Computed values

LaO (lanthanum monoxide) (space group I-43m, No. 217) / DFT-PBEsol / electronic density of states near the Fermi level (within about 0.2 eV) 0.740 states/eV per atom
ZrCo₄Ge₆ (space group I-42m, No. 121), (001) surface plane, 4.3 Å film / DFT (LDA) / electronic density of states near the Fermi level (within about 0.2 eV) 0.633 states/eV per atom
Ag₇Cu₃ (space group P4/mmm, No. 123) / BEEF-vdW / electronic density of states near the Fermi level (within about 0.2 eV) 0.286 states/eV per atom
ZrCr6Ge6 (space group P6/mmm), (10-11) surface, 11.5 Å film / DFT (LDA) / electronic density of states near the Fermi level (within about 0.2 eV) 0.858 states/eV per atom